Calculated properties

At the r²SCAN+rVV10//rev-vdW-DF2 level, CH$_{3}$C(CH$_{2}$)CH$_{3}$ adsorbed on Al-terminated γ-TiAl(110) (remark: the same calculation in rev-vdW-DF2 missed its lab check; the slab's lower magnetic state isn't used) shows an adsorption energy (negative if bound) of -0.56 eV and a formation energy (against CH4(g) and H2(g)) of 3.14 eV.

At the RPBE on rescaled PBEsol geometries level, the A step (close-packed, with a square microfacet) on the N-ended (111) surface of TiN (space group Fm-3m) (unreconstructed, one layer high, from the vicinal (113) surface with terraces 4.3 Å wide, second lowest-energy edge termination in PBEsol at midway chemical potentials, whose least coordinated atom is Ti with 3 neighbours, with 1.3 fewer N atoms per period than the crystal and its terraces would have) (remark: the same calculation in r2SCAN+rVV10 missed its lab check; the unreconstructed terrace may be unstable against steps) shows a step formation energy per period (chemical potentials midway between the pure elements' limits) of -257 meV, a step formation energy per length (chemical potentials midway between the pure elements' limits) of -85.1 meV/Å, a step formation energy per period (Ti-rich, at pure Ti's chemical potential) of -2303 meV and a step formation energy per period (N-rich, at pure N's chemical potential) of 1789 meV.

At the LAK on r²SCAN geometries level, an In atom (bonded to 6 O; 2.94 Å from the defect) at an O vacancy holding one H (charge -1; as H on metal; the missing O was bonded to 2 Ga and 1 Zn; nearest metals Zn at 1.5 Å, Ga at 1.7 Å, Ga at 2.1 Å, In at 3.3 Å and In at 3.8 Å) in a-InGaZnO$_{4}$ (low density, 5.24 g/cc) (remark: such values missed their lab check, which had only other elements; a learned potential made the glass; metals trap two of the electrons, and in HSE06 such forms are almost never as stable as charge +1) shows a quadrupole coupling C_Q of ¹¹⁵In of -256 MHz.

At the LAK level, LuIr2 (space group Fd-3m) (r2SCAN structure) shows a ballistic conductance per area (across the (001) plane) of 0.358 ×10¹⁵ S/m², a ballistic conductance per area (across the (110) plane) of 0.341 ×10¹⁵ S/m² and a ballistic conductance per area (across the (111) plane) of 0.343 ×10¹⁵ S/m².

According to harmonic transition-state theory on rev-vdW-DF2, the reaction Ru(CH3NC(CH3)NCH2)(Me-amd)(CO)2* → Ru(Me-amd)(CO)2* + CH3NC(CH3)NCH2* on Ru(0001) (Me-amd: N,N'-dimethylacetamidinate) (remark: this method missed its lab check on barriers; the barrier may be far too high, as the path may not begin at the reactant's lowest pose; no saddle, as the path falls straight to the products) has a log10 of the forward rate constant in s⁻¹ (200 °C) of 9.9, a log10 of the forward rate constant in s⁻¹ (300 °C) of 10.4, a log10 of the forward rate constant in s⁻¹ (400 °C) of 10.7 and a log10 of the backward rate constant in s⁻¹ (300 °C, per site at unit coverages) of 3.7.

At the r2SCAN level, an O atom (bonded to 4 In; 3.33 Å from the defect) at an O vacancy (charge +2; the missing O was bonded to 2 In, 1 Ga and 1 Zn; nearest metals Zn at 1.9 Å, In at 2.3 Å, In at 2.5 Å, Ga at 2.5 Å and Ga at 3.6 Å) in a-InGaZnO (In:Ga:Zn = 10:1:1) (remark: not checked against measurements; a learned potential made the glass; without the cell's charged background, about 0.2 eV higher per unit of positive charge; with the core hole its sign may differ) shows an initial-state O 1s binding-energy shift (relative to its element's mean in the defect-free film) of 0.41 eV and an initial-state O 1s binding-energy shift (relative to the same atom without the defect) of 0.16 eV.

At the rev-vdW-DF2 level, an ordered monolayer of the carboxylic acid C19H38O2 (R-COOH → RCOO* + ½ H2, R = octadecyl) on bare Mo(110) substrate (molecular coverage 3.58 nm⁻², 1 per periodic cell) (remark: not checked against measurements) shows a work function of the uncoated surface of 4.82 eV.

According to RPBE, the Σ3 (11-1)/(-1-15)[1-10] asymmetric tilt grain boundary in fcc Au (remark: not checked against measurements; a lower structure may exist) has a work of separation of 0.94 J/m².

According to HSE06 ΔSCF on r²SCAN geometries, an O atom (neighbours Zn at 1.99 Å (which has 4 O), Zn at 1.99 Å (4 O), Zn at 2.08 Å (4 O), In at 2.08 Å (4 O); 2.57 Å from the defect) at interstitial H (charge -1; as H on metal; nearest metals Zn at 1.7 Å, Zn at 1.7 Å, Zn at 2.6 Å, In at 3.0 Å and Zn at 3.1 Å) in a-InZnO (In:Zn = 1:3) (remark: not checked against measurements; a learned potential made the glass; usually not the lowest form at this charge; includes a lasting rearrangement of the glass; without the cell's charged background, about 0.2 eV higher per unit of positive charge) has a core-level O 1s binding-energy shift (relative to its element's mean in the defect-free film) of 0.14 eV.

At the r2SCAN level, the P6₃mc phase of GaN with 2.08% of its gallium atoms replaced by cadmium (9.2×10²⁰ cm⁻³) (regularly spaced neutral dopants, constrained to the pristine r2SCAN cell, no SO coupling) (remark: not checked against measurements; the mass is rough, as the band is strongly mixed) shows a band velocity relative to the undoped band's (corrected for the array's band folding, at the Fermi surface) of 0.76.

At the PBEsol on rescaled r²SCAN geometries level, a suspended (100)-oriented film, 1.16 nm in thickness, of Ta (space group Im$\bar{3}$m, No. 229) (7 ML, T = 300 K, I ∥ [001]) (remark: not checked against measurements) shows a ballistic conductance per width (Fermi level shifted by -0.2 eV) of 18.5 G₀/nm, a ballistic conductance per width (Fermi level shifted by -0.1 eV) of 17.2 G₀/nm, a ballistic conductance per width (Fermi level shifted by +0.1 eV) of 14.7 G₀/nm and a ballistic conductance per width (Fermi level shifted by +0.2 eV) of 12.5 G₀/nm.

At the r²SCAN on r²SCAN+rVV10 geometries level, a C atom (bonded to 3 H and Al; one of 3 alike) of intact adsorbed AlMe3 on hydroxylated α-Al$_{2}$O$_{3}$(0001) (15.3 bridging OH/nm²) (surface coverage 0.73 nm⁻²) shows a Bader charge of C (ground state) of -0.71 e, a Bader charge of C (with the core hole, counting its charge) of -1.35 e, an adsorbate's gain of Bader electrons with the core hole (which overstates the charge transfer) of 0.08 and a range of the initial-state C 1s shifts over the like atoms (highest less lowest) of 0.15 eV.

At the r2SCAN level, O interstitial near the amorphous HfO$_{2}$/amorphous In$_{3}$GaZn$_{2}$O$_{8}$ interface (1.8 Å into the amorphous In3GaZn2O8 from interface 1, bonded to 1 Hf + 1 O at charge +2, bonded to 1 Hf + 2 Zn at charge -2, Fermi level at the VBM of amorphous In3GaZn2O8, against O2 molecules) (remark: one site in one model; its depth differs with its charge; not checked against measurements) shows a formation energy (charge +2) of 1.21 eV, a formation energy (charge +1) of 0.98 eV, a formation energy (charge -1) of 1.49 eV and a formation energy (charge -2) of 1.97 eV.

At the CCSD(T)//PBE0-D3(BJ) level, the gas-phase reaction Rh(MeCp)(cod) → Rh(MeCp) + cod (cod: 1,5-cyclooctadiene) (remark: not checked against measurements) shows a bond dissociation enthalpy at 298 K of 393.5 kJ/mol.

At the HSE06//r²SCAN+rVV10 level, the reaction O(surface) + 1/2 S2(g) → S(surface) + 1/2 O2(g) on rearranged form of bare monoclinic HfO2(001), after replacing 0.9 O per nm² by S (1.05 nm² supercell) (remark: not checked against measurements) shows a mean reaction energy (from zero up to this coverage) of 1.37 eV.

According to optB88-vdW//rev-vdW-DF2, the reaction Ta((CH3)3CN)(N(CH3)2)3(NH2)* → Ta((CH3)3CN)(HN(CH3)2)(N(CH3)2)2(NH)* on N-terminated ε-TaN(10-11) (remark: the same calculation in rev-vdW-DF2 missed its lab check) has an activation barrier from the adsorbed reactant of 1.33 eV.

According to HSE06//r²SCAN+rVV10, the removal of one surface atom as SiF2(g) on Si(110):H, one H on each top Si atom, after substituting F for 2.4 H per nm² (1.25 nm² supercell) (remark: not checked against measurements; an upper bound) has a removal energy (at the easiest site found, with any ligands taken from the surface) of 4.49 eV.

At the PBE0-D3(BJ)//ωB97X-D3(BJ) level, gaseous Ir(acac)2⁺ (triplet, cation of: bis(acetylacetonato)iridium) (remark: the singlet is spin-contaminated, so the true gap is probably about twice this; an electronic state is unsure) shows an electronic energy of the singlet relative to the triplet of 0.17 eV.

At the B2GP-PLYP-D3(BJ)//ωB97X-D3(BJ) level, gaseous HfCl2I (name: dichloroiodohafnium) (remark: not checked against measurements) shows a vertical ionization energy of 7.73 eV, an adiabatic ionization energy of 7.54 eV and an adiabatic electron affinity of 1.35 eV.

According to HSE06 on r²SCAN geometries, Na interstitial at the (111) ISF in SeZn (space group F$\bar{4}$3m, No. 216) (charge state +1) (remark: not checked against measurements) has a segregation energy (on the lowest site in the fault, negative if bound, from the side of the polar fault on which the guest's energy is lower) of -0.329 eV.

According to harmonic transition-state theory on rev-vdW-DF2, CoH(PF$_{3}$)$_{4}$(a) + H(a) → Co(PF$_{3}$)$_{4}$(a) + H$_{2}$(a) on CoSi$_{2}$(111) (Si-terminated) (remark: this method missed its lab check on barriers; the surface itself rearranges; probably too high; only an estimate, as no saddle converged) has a log10 of the backward rate constant in s⁻¹ (300 °C, per site at unit coverages) of 7.9.

At the RPBE on rescaled r²SCAN geometries level, H bound to the Si vacancy in Si$_{2}$Zr (space group Cmcm, No. 63) (lowest-energy Si site) (remark: not checked against measurements) shows a log10 of the vacancies per host atom needed to trap half of the H (100 °C) of -13.8, a log10 of the vacancies per host atom needed to trap half of the H (400 °C) of -7.8 and a log10 of the vacancies per host atom needed to trap half of the H (800 °C) of -5.1.

According to PBEsol + Boltzmann transport with a constant mean free path, TiGeSb (space group P4/nmm) (r2SCAN structure) (remark: the same calculation in r2SCAN missed its lab check; a component's sign depends on the scattering that is assumed; so anisotropic that a polycrystal's value can lie far from the mean) has an ordinary weak-field Hall coefficient at 295 K (negative if electron-like) (field along a) of 3.27 ×10⁻¹⁰ m³/C, an ordinary weak-field Hall coefficient at 295 K (negative if electron-like) (field along c) of 3.50 ×10⁻¹⁰ m³/C and an ordinary weak-field Hall coefficient at 295 K (negative if electron-like) (averaged over directions) of 3.35 ×10⁻¹⁰ m³/C.

At the transition-state theory on PBE0-D3(BJ) level, the gas-phase reaction SnCl3(OiPr) → SnCl3(OH) + propene (remark: not checked against measurements) shows a log10 of the high-pressure rate constant in s⁻¹ (200 °C) of -10.8, a log10 of the high-pressure rate constant in s⁻¹ (300 °C) of -6.5 and a log10 of the high-pressure rate constant in s⁻¹ (400 °C) of -3.4.